DFT results

Task: estimate the r²SCAN result for a CoNiAl2(1 0 2) slab in P4/mmm.
Answer: work function 4.8 eV

Task: estimate the r2SCAN+rVV10 result for a Lu5NiPb3(10-10) slab in P63/mcm (treated as non-magnetic).
Answer: work function 4.2 eV

Task: estimate the r²SCAN result for a Fe5Ni3(2 0 1) slab in P4/mmm.
Answer: work function 4.9 eV

Q: What does r²SCAN give for a VCoGe(2 1 0) slab in Pnma?
A: The work function is 4.8 eV.

Task: estimate the r2SCAN+rVV10 result for a Ho3SnSe2(1 0 3) slab in Immm.
Answer: work function 3.4 eV

Task: estimate the r²SCAN result for a PtSbTe(1 0 0) slab in P213.
Answer: work function 4.6 eV

Task: estimate the r2SCAN+rVV10 result for a CuNb4Se8(0001) slab in P63/mmc.
Answer: work function 5.1 eV

Task: estimate the r²SCAN result for a SrIr2Al9(1 1 2) slab in I41/amd.
Answer: work function 4.0 eV

Task: estimate the r2SCAN+rVV10 result for a Ti2RuIr(1 1 0) slab in Fm-3m.
Answer: work function 4.6 eV

Q: What does r²SCAN give for the (11-20) surface of SrPd2Ag3 in P6/mmm?
A: The work function is 3.8 eV.

Task: estimate the r²SCAN result for a NdRh2P2(1 0 0) slab in P4/nmm.
Answer: work function 4.0 eV

Task: estimate the r²SCAN result for an Au2TiAl(2 1 1) slab in Fm-3m.
Answer: work function 4.3 eV

Q: What does r2SCAN+rVV10 give for a rock-salt CdTe(1 0 0) slab?
A: The work function is 5.0 eV.
Measurements on CdTe (F-43m) find a work function of 5.7 eV (p-type).

Q: What does r²SCAN give for a TbMgGa3(1 3 1) slab in Cmcm?
A: The work function is 4.0 eV.

Q: What does r²SCAN give for a Zr4CuSi(1 0 0) slab in P4/mcc?
A: The work function is 3.6 eV.

Q: What does r²SCAN give for the (110) surface of Hf4TlN2 in Cmcm?
A: The work function is 3.6 eV.

Q: What does r²SCAN give for the (11-22) surface of Sc3Zr2Si3 in P63/mcm?
A: The work function is 3.6 eV.

Q: What does r²SCAN give for a Ni3Ir2(01-18) slab in R-3m?
A: The work function is 4.9 eV.

Task: estimate the RPBE result for the (013) surface of MoPt2 in Immm.
Answer: work function 4.9 eV

Q: What does r²SCAN give for a ZnSnBi2(1 1 0) slab in I-42d?
A: The work function is 4.3 eV.

Q: What does r²SCAN give for the (102) surface of YWB4 in Immm?
A: The work function is 3.6 eV.

Task: estimate the GGA-PBEsol result for a Ti2Si(3 3 2) slab in I4/mcm.
Answer: work function 4.2 eV

Q: What does r²SCAN give for a Pd5InAs(0 0 1) slab in P4/mmm?
A: The work function is 5.2 eV.

Task: estimate the r²SCAN result for a Sc3Si(1 1 1) slab in P42/n.
Answer: work function 3.1 eV

Q: What does r²SCAN give for a Ni5SiB(2 0 1) slab in P4/nbm (treated as non-magnetic)?
A: The work function is 5.0 eV.

Q: What does r²SCAN give for the (01-13) surface of Ta2Be3 in P-3m1?
A: The work function is 4.2 eV.

Task: estimate the r²SCAN result for a Zr2TcTl(1 0 0) slab in Fm-3m.
Answer: work function 3.8 eV

Q: What does r²SCAN give for the (10-11) surface of TbAl2Si2 in P-3m1?
A: The work function is 3.5 eV.

Q: What does r²SCAN give for the (20-21) surface of ZrTi2 in P6/mmm?
A: The work function is 3.2 eV.

Q: What does r²SCAN give for a SrMg4Sn2(3 0 1) slab in P42/mnm?
A: The work function is 3.4 eV.

Q: What does r²SCAN give for the (170) surface of MoSiB in Cmcm?
A: The work function is 4.6 eV.

Q: What does r²SCAN give for the (111) surface of Sc2TiPt3 in P4/mmm?
A: The work function is 3.7 eV.